Formula & Symmetry & Case & Theory & Remark & Surface energy per unit area [J m-2] \\
\hline
(100) orthorhombic Al2Au3 surface & Pnma & 17.9 Å thick film & r2SCAN+D4 & - & 1.55 \\
(100) tetragonal AsLaRh2Sb surface & P4/nmm & 8.8 Å thick film & vdW-DF-C09 & doubtful: it includes the strain energy of another functional's geometry & 1.40 \\
SrMgGe & Pnma & (001) surface, 4.2 Å film & PET-MAD-S 1.6 (machine-learned potential) & - & 0.64 \\
(100) monoclinic As2InRbZn surface & C2/m & 20.2 Å thick film & PET-OMAD-S (machine-learned potential) & - & 0.40 \\